First-principles data

Al3Ga5N8 [Pmm2, No. 25] by DFT (r2SCAN) => mean electron effective mass 0.23 m_e
BaSrTi2O6 [Fm-3m, No. 225], ε_[110] = +1%, uniaxial by DFT (r2SCAN) => mean electron effective mass 0.62 m_e